DFT results

According to PET-OMat-S (machine-learned potential), Ge2HfN4 (space group Cc) has a bulk modulus B0 of 142 GPa.
When unstrained CaF2 (fluorite, Fm-3m) is measured, the smallest direct gap is 11.7 eV (single crystal, Γ15-Γ1 interband transition, above exciton peak, reflection spectra). According to DFT-LDA, CaF2 (space group Fm-3m) (-1.5% uniaxial strain along [110]) has a theoretical minimum direct energy gap of 7.211 eV.
According to DFT (r2SCAN), ZrTi3Si4 (space group Cmc21) ((100) in-plane biaxial strain of +3%) has a N(E) within ~0.4 eV of EF of 0.396 states/eV per atom, an energy difference ΔE with respect to the unstrained lattice of 22.82 meV/atom and a direction-averaged in-plane stress σip (positive for tension) of 7.496 GPa.
According to PET-OMAD-S+D3(BJ) (machine-learned potential), Si2O3H2 (space group R-3) (+2.4% uniaxial strain along [0001], other dimensions held) has an energy difference ΔE with respect to the unstrained lattice of 0.427 meV/atom and a uniaxial stress σ (positive in tension) of 0.481 GPa.
According to DFT (r2SCAN), TiNbRu2 (space group P4/mmm) (-2.25% strain along the [110] axis, no transverse cell relaxation) has a lowest zone-centre optic mode frequency (negative when imaginary) of 144.0 cm⁻¹.
According to PBE+D3(BJ), AuScCl4 (space group C2/m) (at a pressure of 1.5 GPa) has a theoretical bandgap of 0.89 eV.
According to DFT (PBEsol), Cd2MnO4 (space group Fmmm) has a largest local magnetic moment (spin contribution) of 2.498 μB.
At the GLLB-SC level, a 2D form of SnSe2 (isotropic in-plane strain of +1%) shows a theoretical minimum direct energy gap of 1.884 eV.
At the DFT (PBEsol) level, Sn2GeSi (space group P-4m2) ((001) in-plane biaxial strain of -1%) (remark: without LO-TO splitting) shows a highest-frequency Γ mode without LO–TO splitting of 331 cm⁻¹.
At the DFT (PBEsol) level, CoZnO2 (space group Cm) shows a largest local magnetic moment (spin contribution) of 2.280 μB.
At the r2SCAN+D3(BJ) level, Ag2AuSn (space group P3m1) ((0001) in-plane biaxial strain of +0.5%) (remark: doubtful) shows a N(E) within ~0.2 eV of EF of 0.297 states/eV per atom.
At the DFT (r2SCAN) level, SiGe7 (space group Cm) ((010) in-plane biaxial strain of -1%) shows a lattice parameter along the a axis of 14.67 Å, a b-axis lattice constant of 3.988 Å, a c lattice constant of 6.809 Å, a theoretical density of 5.049 g/cm3, a mean NN distance of 2.413 Å and a shortest Ge–neighbor distance in the first coordination shell of 2.390 Å.
At the DFT-LDA level, MgSbBiS (space group P4/nmm) (at a pressure of 3 GPa) shows a N(E) within ~0.2 eV of EF of 0.124 states/eV per atom.
According to SevenNet-l3i5 (machine-learned potential), Na4CaCS (space group P-6m2) has a bulk modulus B0 of 33 GPa.
At the DFT (PBE) level, LiBiO3 (space group R-3c) (remark: doubtful: it includes the strain energy of another functional's geometry) shows a ΔHf of -1.12 eV/atom.
According to MACE-MPA-0 (machine-learned potential), MgCd2ZnS4 (space group P3m1) (P3m1 order with 10% unlike pairs) has a configurational energy relative to the ordered P3m1 structure containing 40% unlike pairs of -0.173 meV/atom.
According to DFT (r2SCAN), CuTe (space group F-43m) (remark: without LO-TO splitting) has a highest-frequency Γ mode without LO–TO splitting of 185 cm⁻¹.
At the rSCAN level, WC-type TaN shows a N(E) within ~0.2 eV of EF of 0.029 states/eV per atom.
At the DFT (PBE) level, Ca5As3H (space group P63/mcm) ((0001) in-plane biaxial strain of -2%) (remark: doubtful) shows an effective mass of electrons of 0.78 mₑ.
At the PET-OMat-S (machine-learned potential) level, Mn4PtNi5 (space group P4/mmm) shows a lowest zone-centre optic mode frequency (negative when imaginary) of 68.75 cm⁻¹.
At the DFT-LDA level, Ag2TaNbO6 (space group R-3) shows an effective mass of electrons of 0.42 mₑ.
According to revPBE+D3(BJ), InGa3Al2N6 (space group P3m1) has a direction-averaged hole mass mh (harmonic mean) of 0.598 mₑ.
According to DFT-LDA, ScBi2GaO6 (space group R-3) has a theoretical minimum direct energy gap of 2.500 eV.
According to DFT (PBE), Ge3Si3N8 (space group P-6) (+2.4% (11-20) biaxial strain, out-of-plane dimension fixed) has a theoretical bandgap of 2.39 eV.